{"compound": "CaSc2HfS6", "space_group": "R3", "method": "DFT (r2SCAN)", "bulk modulus [GPa]": 79}